First-principles data

At the r2SCAN level, Mn<sub>3</sub>RuSi (P2<sub>1</sub>2<sub>1</sub>2<sub>1</sub>) (element: N) shows a calculated E<sub>g</sub> after N filling of 0.00 eV.